Relaxed structures from a DFT study of Ge on In's site at the P core of the Lomer edge dislocation in InP (F-43m)

They can include metastable forms and reference structures, such as a clean host or a free molecule. Learned potentials proposed many of the starting structures, and made any amorphous part.

The defect in the dipole's cell (GeIn279P280, charge -1), relaxed in r2SCAN:
560
Lattice="20.6708 -20.9767 -2.0937 20.6722 20.9767 2.0832 0 0 16.707" pbc="T T T"
In 20.709 -18.761 -0.007
P 22.862 -17.258 -0.007
P 18.74 -17.195 -0.003
In 21.266 -12.77 -0.007
In 25.396 -12.807 -0.009
In 17.204 -12.653 -0.004
In 13.091 -12.476 -0.005
P 27.551 -11.356 -0.009
P 23.347 -11.26 -0.007
P 19.274 -11.207 -0.008
P 11.022 -11.08 -0.005
P 15.199 -11.137 -0.028
In 8.949 -6.911 0
In 13.094 -6.91 -0.001
In 17.187 -6.837 -0.004
In 21.204 -6.74 -0.006
In 25.366 -6.732 -0.007
In 29.592 -6.663 -0.009
In 33.795 -6.662 -0.008
P 11.021 -5.535 -0.002
P 6.931 -5.433 -0.002
P 15.113 -5.433 -0.003
P 19.123 -5.233 -0.005
P 23.238 -5.224 -0.007
P 27.421 -5.173 -0.007
P 35.965 -5.173 -0.01
P 31.693 -5.076 -0.008
In 9.653 -1.225 -0.001
In 12.39 -1.225 -0.003
In 1.574 -0.764 0
In 5.728 -0.845 -0.002
In 16.315 -0.845 -0.003
In 20.47 -0.764 -0.005
In 24.679 -0.733 -0.005
In 28.924 -0.673 -0.008
In 34.463 -0.674 -0.008
In 38.707 -0.732 -0.011
P 31.694 4.536 1.943
In 29.911 2.766 2.039
In 33.476 2.765 2.032
P 20.237 -20.205 2.081
In 23.131 -15.784 2.082
In 19.022 -15.735 2.086
P 25.283 -14.314 2.081
P 21.123 -14.24 2.083
P 17.123 -14.082 2.084
In 19.296 -9.757 2.081
In 23.37 -9.756 2.081
In 27.551 -9.805 2.079
In 11.022 -9.683 2.095
In 15.201 -9.722 2.068
P 8.92 -8.326 2.083
P 13.123 -8.326 2.083
P 17.255 -8.276 2.075
P 25.455 -8.254 2.081
P 21.311 -8.222 2.081
P 29.618 -8.218 2.08
In 11.021 -4.128 2.088
In 7.062 -4.015 2.087
In 14.981 -4.015 2.087
In 18.896 -3.767 2.084
In 23.015 -3.738 2.082
In 27.268 -3.659 2.085
In 36.118 -3.659 2.081
In 31.694 -3.52 2.081
P 9.072 -2.579 2.087
P 12.971 -2.579 2.086
P 5.254 -2.28 2.086
P 16.788 -2.28 2.084
P 20.876 -2.221 2.082
P 25.042 -2.204 2.083
P 38.343 -2.203 2.077
P 29.361 -2.106 2.084
P 34.024 -2.106 2.084
In 8.509 2.008 2.086
In 13.535 2.008 2.086
In 4.216 2.184 2.087
In 17.828 2.184 2.083
In 22.007 2.215 2.083
In 26.079 2.253 2.082
In 37.311 2.252 2.079
P 11.023 3.205 2.086
P 6.462 3.61 2.087
P 15.582 3.61 2.085
P 19.854 3.718 2.085
P 23.977 3.78 2.084
P 27.806 4.071 2.086
P 35.581 4.07 2.081
In 8.945 8.007 2.085
In 13.101 8.007 2.085
In 17.32 8.169 2.084
In 21.451 8.206 2.082
In 25.511 8.324 2.085
In 29.625 8.502 2.08
P 11.023 9.599 2.085
P 15.165 9.62 2.085
P 19.369 9.716 2.082
P 23.441 9.77 2.081
P 27.516 9.839 2.057
In 25.529 14.14 2.082
In 17.35 14.245 2.084
In 21.51 14.237 2.083
P 23.592 15.743 2.082
P 19.477 15.753 2.083
P 30.575 1.421 4.139
P 32.81 1.421 4.133
In 31.694 5.841 4.128
In 20.713 -18.763 4.17
P 22.868 -17.258 4.17
P 18.748 -17.195 4.173
In 21.275 -12.766 4.171
In 25.402 -12.806 4.169
In 17.214 -12.647 4.173
In 13.129 -12.455 4.179
P 27.555 -11.354 4.169
P 23.355 -11.256 4.171
P 19.286 -11.202 4.17
P 11.022 -11.101 4.173
P 15.229 -11.108 4.17
In 8.947 -6.92 4.175
In 13.096 -6.919 4.174
In 17.183 -6.847 4.165
In 21.204 -6.741 4.17
In 25.366 -6.732 4.17
In 29.593 -6.661 4.169
In 33.794 -6.66 4.169
P 11.021 -5.544 4.172
P 6.931 -5.438 4.173
P 15.112 -5.438 4.173
P 19.119 -5.239 4.169
P 23.237 -5.225 4.17
P 27.421 -5.174 4.173
P 35.965 -5.174 4.169
P 31.693 -5.073 4.171
In 9.652 -1.226 4.176
In 12.391 -1.227 4.175
In 1.573 -0.766 4.176
In 5.726 -0.846 4.175
In 16.317 -0.846 4.173
In 20.471 -0.767 4.171
In 24.682 -0.733 4.171
In 38.705 -0.732 4.165
In 28.95 -0.628 4.158
In 34.436 -0.628 4.158
P 7.937 0.615 4.174
P 14.106 0.615 4.173
P 3.758 0.739 4.175
P 18.286 0.738 4.171
P 22.478 0.77 4.171
P 26.682 0.849 4.169
P 36.705 0.849 4.167
In 11.023 4.802 4.174
In 6.658 5.104 4.175
In 15.387 5.103 4.173
In 19.585 5.192 4.174
In 23.694 5.241 4.173
In 27.682 5.499 4.179
In 35.706 5.498 4.174
P 8.923 6.44 4.174
P 13.123 6.44 4.174
P 17.433 6.662 4.174
P 21.593 6.735 4.172
P 25.592 6.895 4.173
P 29.581 7.125 4.169
P 33.806 7.125 4.169
In 11.023 11.165 4.174
In 15.165 11.172 4.174
In 19.346 11.22 4.171
In 23.42 11.22 4.17
In 27.514 11.255 4.153
P 17.261 12.722 4.172
P 25.461 12.701 4.161
P 13.098 12.758 4.175
P 21.404 12.755 4.17
In 19.7 17.24 4.172
In 23.819 17.21 4.171
P 21.839 18.756 4.171
P 29.366 -2.085 6.249
P 34.019 -2.086 6.249
In 33.474 2.764 6.25
P 31.694 4.479 6.223
P 20.239 -20.207 6.258
In 23.133 -15.785 6.258
In 19.024 -15.734 6.26
P 25.285 -14.314 6.257
P 21.125 -14.24 6.259
P 17.126 -14.08 6.259
In 19.301 -9.755 6.259
In 23.374 -9.753 6.26
In 27.553 -9.803 6.257
In 11.022 -9.693 6.262
In 15.218 -9.7 6.261
P 8.921 -8.329 6.262
P 13.122 -8.329 6.262
P 17.27 -8.261 6.261
P 25.459 -8.251 6.26
P 21.317 -8.219 6.259
P 29.619 -8.216 6.258
In 11.021 -4.134 6.262
In 7.061 -4.018 6.262
In 14.983 -4.019 6.261
In 18.893 -3.774 6.26
In 23.015 -3.737 6.258
In 27.274 -3.647 6.256
In 36.112 -3.647 6.252
In 31.694 -3.506 6.255
P 9.073 -2.584 6.262
P 12.971 -2.585 6.261
P 5.254 -2.282 6.263
P 16.789 -2.282 6.261
P 20.873 -2.225 6.259
P 25.042 -2.202 6.259
P 38.343 -2.202 6.253
In 8.51 2.007 6.262
In 13.535 2.007 6.261
In 4.219 2.182 6.264
In 17.825 2.182 6.26
In 22.003 2.213 6.26
In 26.077 2.257 6.261
In 37.313 2.256 6.257
In 29.913 2.764 6.256
P 11.023 3.205 6.262
P 6.465 3.61 6.263
P 15.581 3.61 6.261
P 19.849 3.717 6.261
P 23.968 3.78 6.26
P 27.8 4.07 6.263
P 35.587 4.069 6.258
In 8.947 8.007 6.263
In 13.099 8.007 6.262
In 17.315 8.171 6.262
In 21.441 8.21 6.26
In 25.501 8.33 6.261
In 29.587 8.522 6.263
P 11.023 9.601 6.263
P 15.161 9.622 6.263
P 19.361 9.719 6.261
P 23.429 9.775 6.26
P 27.487 9.869 6.255
In 25.532 14.131 6.251
In 17.35 14.245 6.262
In 21.511 14.236 6.259
P 23.596 15.737 6.255
P 19.478 15.752 6.26
In 20.713 -18.763 8.346
P 22.867 -17.259 8.345
P 18.748 -17.196 8.347
In 21.275 -12.767 8.348
In 25.402 -12.806 8.346
In 17.214 -12.647 8.346
In 13.129 -12.455 8.344
P 27.555 -11.355 8.345
P 23.355 -11.257 8.347
P 19.286 -11.202 8.348
In 8.947 -6.919 8.35
In 13.096 -6.919 8.349
In 21.205 -6.74 8.349
In 25.37 -6.726 8.347
In 29.594 -6.655 8.345
In 33.793 -6.655 8.346
P 23.238 -5.223 8.348
P 27.426 -5.163 8.347
P 35.961 -5.163 8.344
P 31.693 -5.065 8.346
In 9.652 -1.227 8.349
In 12.391 -1.228 8.347
In 16.316 -0.847 8.349
In 20.469 -0.768 8.347
In 24.681 -0.732 8.348
In 38.705 -0.731 8.342
In 28.948 -0.64 8.345
In 34.438 -0.64 8.345
P 7.938 0.615 8.35
P 14.106 0.615 8.349
P 18.285 0.737 8.348
P 22.476 0.769 8.348
P 26.682 0.846 8.346
P 36.705 0.846 8.344
P 30.576 1.391 8.348
P 32.81 1.391 8.342
In 15.386 5.102 8.35
In 19.584 5.191 8.35
In 23.693 5.242 8.347
In 27.684 5.506 8.348
In 35.703 5.505 8.343
In 31.694 5.809 8.345
P 21.591 6.736 8.348
P 25.589 6.897 8.348
P 29.59 7.122 8.346
P 33.798 7.122 8.345
In 19.342 11.223 8.35
In 23.414 11.223 8.348
In 27.498 11.276 8.346
P 25.446 12.716 8.347
P 21.399 12.757 8.349
In 19.699 17.24 8.348
In 23.821 17.202 8.347
P 21.842 18.752 8.347
P 11.022 -11.101 8.351
P 15.229 -11.108 8.352
In 17.184 -6.846 8.356
P 11.021 -5.544 8.351
P 6.931 -5.438 8.352
P 15.112 -5.438 8.351
P 19.12 -5.239 8.352
In 1.575 -0.767 8.352
In 5.727 -0.847 8.351
P 3.759 0.738 8.352
In 11.023 4.801 8.351
In 6.659 5.103 8.351
P 8.923 6.439 8.351
P 13.122 6.439 8.35
P 17.432 6.662 8.35
In 11.023 11.167 8.351
In 15.163 11.174 8.352
P 17.257 12.725 8.351
P 13.096 12.761 8.353
P 20.236 -20.204 10.437
In 23.131 -15.785 10.434
In 19.022 -15.736 10.434
P 25.283 -14.315 10.434
P 21.123 -14.241 10.436
P 17.124 -14.082 10.434
In 19.296 -9.757 10.437
In 23.37 -9.755 10.436
In 27.552 -9.803 10.433
In 11.022 -9.683 10.428
P 8.92 -8.326 10.441
P 13.123 -8.326 10.441
P 17.255 -8.276 10.446
P 25.456 -8.253 10.434
P 21.312 -8.222 10.437
P 29.618 -8.217 10.432
In 11.022 -4.128 10.436
In 7.062 -4.015 10.438
In 14.981 -4.015 10.437
In 18.897 -3.767 10.437
In 23.016 -3.736 10.436
In 27.275 -3.646 10.438
In 36.111 -3.646 10.435
In 31.694 -3.506 10.436
P 9.072 -2.579 10.438
P 12.971 -2.579 10.437
P 5.254 -2.279 10.44
P 16.789 -2.279 10.438
P 20.877 -2.22 10.437
P 25.043 -2.201 10.437
P 38.342 -2.201 10.432
P 29.366 -2.085 10.441
P 34.018 -2.085 10.441
In 8.51 2.006 10.439
In 13.534 2.007 10.438
In 4.219 2.182 10.44
In 17.825 2.182 10.437
In 22.003 2.213 10.436
In 26.077 2.257 10.433
In 37.312 2.256 10.43
In 29.913 2.764 10.441
In 33.474 2.764 10.435
P 11.023 3.204 10.439
P 6.465 3.61 10.439
P 15.58 3.609 10.438
P 19.849 3.717 10.438
P 23.968 3.78 10.434
P 27.8 4.07 10.433
P 35.587 4.069 10.428
In 8.947 8.007 10.439
In 13.099 8.007 10.439
In 17.314 8.17 10.439
In 21.442 8.21 10.436
In 25.501 8.33 10.435
In 29.587 8.522 10.428
P 11.023 9.6 10.439
P 15.161 9.621 10.439
P 19.361 9.718 10.437
P 23.429 9.775 10.437
P 27.487 9.869 10.437
In 25.532 14.131 10.442
In 21.51 14.237 10.438
In 17.345 14.251 10.439
P 23.595 15.738 10.439
P 19.477 15.754 10.438
In 15.202 -9.721 10.454
P 31.694 4.479 10.467
In 20.708 -18.76 12.525
P 22.862 -17.258 12.522
P 18.739 -17.195 12.523
In 21.266 -12.77 12.526
In 25.396 -12.807 12.523
In 17.204 -12.653 12.523
In 13.091 -12.475 12.528
P 27.551 -11.356 12.522
P 23.348 -11.26 12.524
P 19.275 -11.207 12.526
P 11.022 -11.08 12.529
In 8.949 -6.91 12.525
In 13.094 -6.91 12.524
In 17.186 -6.837 12.525
In 21.204 -6.74 12.524
In 25.366 -6.732 12.522
In 29.593 -6.661 12.521
In 33.794 -6.661 12.521
P 11.021 -5.535 12.527
P 6.931 -5.433 12.527
P 15.113 -5.433 12.526
P 19.123 -5.233 12.525
P 23.238 -5.224 12.523
P 27.422 -5.174 12.521
P 35.965 -5.174 12.517
P 31.693 -5.073 12.52
In 9.652 -1.225 12.527
In 12.391 -1.225 12.526
In 1.572 -0.764 12.53
In 5.726 -0.845 12.528
In 16.317 -0.845 12.527
In 20.471 -0.765 12.526
In 24.682 -0.732 12.526
In 38.704 -0.731 12.52
In 28.95 -0.628 12.532
In 34.436 -0.628 12.532
P 7.937 0.616 12.528
P 14.107 0.616 12.527
P 3.758 0.739 12.53
P 18.286 0.739 12.526
P 22.479 0.772 12.527
P 26.683 0.849 12.524
P 36.704 0.85 12.521
In 11.023 4.801 12.527
In 6.659 5.103 12.528
In 15.386 5.102 12.526
In 19.585 5.191 12.526
In 23.694 5.24 12.521
In 27.682 5.499 12.517
In 35.705 5.498 12.512
P 8.923 6.439 12.528
P 13.123 6.439 12.527
P 17.433 6.661 12.527
P 21.594 6.735 12.524
P 25.591 6.895 12.523
P 29.581 7.125 12.522
P 33.806 7.125 12.521
In 11.023 11.166 12.527
In 15.164 11.173 12.527
In 19.345 11.221 12.526
In 23.419 11.22 12.527
In 27.513 11.255 12.539
P 17.26 12.723 12.525
P 25.46 12.701 12.532
P 13.097 12.76 12.526
P 21.403 12.755 12.526
In 19.698 17.242 12.526
In 23.818 17.21 12.524
P 21.838 18.757 12.525
P 15.2 -11.137 12.551
P 30.576 1.421 12.558
P 32.811 1.421 12.552
In 31.694 5.841 12.562
P 20.238 -20.204 14.612
In 23.111 -15.784 14.611
In 18.98 -15.734 14.614
P 25.271 -14.316 14.611
P 21.093 -14.245 14.613
P 17.064 -14.083 14.613
In 19.297 -9.756 14.613
In 23.37 -9.756 14.612
In 27.551 -9.805 14.61
In 11.022 -9.67 14.616
In 15.211 -9.695 14.615
P 8.919 -8.316 14.616
P 13.124 -8.316 14.615
P 17.265 -8.262 14.614
P 25.455 -8.254 14.611
P 21.312 -8.222 14.612
P 29.618 -8.219 14.609
In 11.021 -4.126 14.616
In 7.062 -4.014 14.616
In 14.981 -4.014 14.615
In 18.896 -3.767 14.614
In 23.015 -3.737 14.612
In 27.268 -3.659 14.609
In 36.118 -3.659 14.606
In 31.694 -3.52 14.61
P 9.072 -2.577 14.616
P 12.971 -2.578 14.616
P 5.254 -2.279 14.617
P 16.788 -2.279 14.615
P 20.876 -2.22 14.614
P 25.042 -2.204 14.613
P 38.343 -2.203 14.608
P 29.361 -2.106 14.607
P 34.024 -2.106 14.606
In 8.509 2.008 14.616
In 13.536 2.008 14.615
In 4.216 2.184 14.618
In 17.828 2.184 14.615
In 22.008 2.216 14.615
In 26.079 2.253 14.612
In 37.31 2.253 14.608
P 11.023 3.205 14.616
P 6.462 3.61 14.617
P 15.583 3.61 14.615
P 19.854 3.718 14.614
P 23.977 3.781 14.611
P 27.806 4.071 14.61
P 35.581 4.07 14.604
In 8.945 8.007 14.616
In 13.1 8.007 14.616
In 17.32 8.169 14.616
In 21.45 8.207 14.614
In 25.511 8.324 14.612
In 29.624 8.502 14.612
P 11.023 9.6 14.615
P 15.165 9.62 14.616
P 19.368 9.716 14.614
P 23.441 9.77 14.615
P 27.516 9.839 14.635
In 25.529 14.14 14.611
In 17.35 14.245 14.613
In 21.511 14.237 14.614
P 23.592 15.743 14.612
P 19.477 15.753 14.614
In 29.911 2.766 14.657
In 33.476 2.765 14.653
P 31.694 4.536 14.747
P 7.938 0.617 16.705
P 14.106 0.617 16.704
P 3.759 0.739 16.706
P 18.285 0.739 16.702
P 22.477 0.771 16.702
P 26.684 0.846 16.7
P 36.703 0.846 16.698
P 30.577 1.348 16.702
P 32.807 1.346 16.696
In 11.023 4.802 16.704
In 6.651 5.104 16.705
In 15.394 5.103 16.703
In 19.605 5.193 16.703
In 23.736 5.242 16.701
In 27.736 5.483 16.702
In 35.651 5.482 16.696
Ge 31.693 5.783 16.698
P 8.919 6.439 16.704
P 13.126 6.439 16.704
P 17.446 6.659 16.704
P 21.623 6.731 16.701
P 25.651 6.894 16.702
P 29.749 7.037 16.699
P 33.637 7.036 16.698
In 11.023 11.165 16.704
In 15.165 11.172 16.704
In 19.345 11.221 16.702
In 23.418 11.221 16.702
In 27.504 11.281 16.7
P 17.26 12.722 16.702
P 25.45 12.715 16.7
P 13.098 12.758 16.703
P 21.403 12.755 16.702
In 19.7 17.24 16.702
In 23.819 17.21 16.701
P 21.839 18.757 16.702
